Calculations on monoclinic Y2MnO5 (001) (space group C2/m) with PBEsol yield a surface energy of 1.16 J/m².
Calculations on triclinic Si3PON5 (space group P1) with r2SCAN yield a formation energy of -1.32 eV per atom.
With r²SCAN+rVV10, we obtain for Bi6ZrTe5 (space group P-3m1) a shear modulus of 17 GPa and a Young's modulus of 42 GPa.
Calculations on hexagonal SrBeSi (space group P63/mmc) with r2SCAN yield a formation energy of -0.33 eV per atom.
Calculations on monoclinic NiGe2SiO7 (space group P21) with r²SCAN+U (remark: the magnetic order is undecided) yield a net magnetic moment of 0.18 μB per atom.
With r2SCAN, we obtain for Ti2MoSi (space group Ama2) a formation energy of -0.49 eV per atom.
Calculations on orthorhombic Pt5HgZn4 (space group Cmcm) with r2SCAN yield a volume of 15.0 Å³ per atom.
With r2SCAN, we obtain for trigonal SnTa2MoSe3S3 (space group P3m1) a shear modulus of 27 GPa and a Young's modulus of 68 GPa.